DFT results

Q: What does PBE0-D3(BJ)//ωB97X-D3(BJ) give for the gas-phase reaction Hf(MeCp)2(CH3)2 + SiH(NH2)3 → HfH(MeCp)(CH3)2 + Si(NH2)3(cyclo[C(CH3)CHCHCHCH]) (second reactant: a molecular model of a hydride on nitride; surface modeled: silicon nitride) (remark: not checked against measurements)?
A: The reaction enthalpy at 298 K is 186.6 kJ/mol.

Q: What does PBE0-D3(BJ)//ωB97X-D3(BJ) give for the gas-phase protolysis SiHCl(NH2)2 + NH3 → SiH(NH2)3 + HCl?
A: The reaction enthalpy at 298 K is 46.9 kJ/mol.